{"formula": "substitutional nitrogen (N_O) near the interface in an amorphous Al₂O₃-on-InGa₃Zn₂O₈ stack, both layers amorphous", "case": "6.3 Å into the amorphous InGa3Zn2O8 from interface 1, at a site bonded to 1 Ga + 2 In + 1 Zn", "xc": "TASK", "remark": "one site in one model; shallow levels aren't counted; includes a wider rearrangement of the stack; a lower state of another sort isn't counted; a more oxidized form may be more stable", "stable charge with the Fermi level at the VBM of amorphous InGa3Zn2O8 [e]": 5, "stable charge with the Fermi level at the CBM of amorphous InGa3Zn2O8 [e]": -1}
{"formula": "interstitial oxygen near the interface between amorphous HfO₂ and the underlying amorphous InGa₃Zn₂O₈", "case": "0.0 Å into the amorphous HfO2 from interface 2, bonded to 2 O at charge +2, bonded to 2 Hf + 1 In + 1 Zn at charge -2", "xc": "TASK", "remark": "one site in one model; shallow levels aren't counted; includes a wider rearrangement of the stack; the defect moves or rebonds away from this site", "stable charge with the Fermi level at the VBM of amorphous InGa3Zn2O8 [e]": 0.00, "stable charge with the Fermi level at the CBM of amorphous InGa3Zn2O8 [e]": -2}